Simulation summary

crystal & case & theory & WBI(Ga–O_leaving) \\
\hline
intermediate of the GaF$_{2}$(H$_{2}$O)-OGa(OH)$_{2}$(H$_{2}$O) + HF reaction (Ga$_{2}$O$_{3}$ cluster model, Ga–O cleavage, in water) & 3 further explicit waters, etchant at 1 mol/L, a path on which the metal first binds the new group; at this point: with the bond whole and a new group other than water on the metal & ωB97M-V/SMD//B3LYP-D4 & 0.40 \\